Simulation summary

Task: estimate the DFT (LDA) result for Cu3Au-type Pt3Cd (on the lattice of Pt3In).
Answer: lowest zone-center optical phonon frequency (negative if imaginary) 114.0 cm⁻¹

Task: estimate the HISS result for MoSi (space group P4/nmm).
Answer: calculated bandgap energy 0.00 eV

Q: What does PET-MAD-S 1.6 (machine-learned potential) give for InGa2AlAs4 (space group Pmm2)?
A: The V/N is 24.2 Å3/atom.

Task: estimate the DFT-r2SCAN result for half-Heusler ZrRuTe (+0.8% uniaxial strain along [111]).
Answer: calculated bandgap energy 1.34 eV

Q: What does DFT-HSE06 give for Y3SeS2F3 (space group R32)?
A: The electron effective mass m* is 0.34 m₀.

Task: estimate the PET-OMat-S (machine-learned potential) result for AuAg (space group Pmmn).
Answer: V/N 17.9 Å3/atom

Q: What does DFT-r2SCAN give for Pt3GeSi2 (space group Cm)?
A: The V/N is 16.3 Å3/atom.

Task: estimate the DFT-PBEsol result for Al5P2As2Bi (space group R3m) (-1.5% biaxial strain in the (0001) plane).
Answer: density of states within about 0.2 eV of the Fermi energy 0.102 states/eV per atom, strain energy Es 4.496 meV/atom and mean in-plane normal stress in the tension-positive convention -1.985 GPa

Q: What does DFT-HSE06 give for V3Ru (space group Fm-3m)?
A: The density of states within about 0.2 eV of the Fermi energy is 0.448 states/eV per atom and the Fermi-surface average of vF is 6.105 10⁵ m/s.

Task: estimate the PET-OMat-S (machine-learned potential) result for InB3N4 (space group P-43m).
Answer: lowest zone-center optical phonon frequency (negative if imaginary) 245.7 cm⁻¹, directionally averaged lattice thermal conductivity κL at 300 K 8.037 W/(m K) and lattice thermal conductivity (κxx + κyy + κzz)/3 at 300 K with one isotope per element 8.092 W/(m K)

Task: estimate the DFT (LDA) result for ScRhFeCd (space group F-43m).
Answer: density of states within about 0.2 eV of the Fermi energy 1.365 states/eV per atom, Fermi-surface average of vF 1.532 10⁵ m/s, electron spin polarization in an energy window around EF -84.11 %, polycrystalline shear modulus in the Voigt-Reuss-Hill approximation 50.92 GPa, Hill-averaged Young's modulus 137.6 GPa and elastic stiffness c11 189.9 GPa

Task: estimate the HSE06+BSE result for Ba2SrCl6 (space group P-62m) (+1.5% shear strain between [1-100] and [0001]).
Answer: n(589 nm) with excitonic effects 1.963

Task: estimate the DFT-HSE06 result for vanadium(IV) sulfide (VS2) (space group P63mc).
Answer: max. atomic spin moment ms 1.097 Bohr magnetons

Q: What does DFT-PBEsol give for ScZr3 (space group P4/mmm) (remark: doubtful)?
A: The electron-phonon resistivity at 300 K is 86.4 micro-ohm cm.

Q: What does LDA+SOC give for WC-type molybdenum mononitride (+2.4% shear strain between [11-20] and [0001])?
A: The density of states within about 0.2 eV of the Fermi energy is 0.555 states/eV per atom and the Fermi-surface average of vF is 6.063 10⁵ m/s.

Task: estimate the DFT-r2SCAN result for Pt2Cl5F3 (space group Cm).
Answer: bulk modulus 37 GPa